Simulation summary

According to DFT (r2SCAN), the orthorhombic Gd5Y3O12(001) surface (No. 24) has a surface energy of 2.14 J/m2.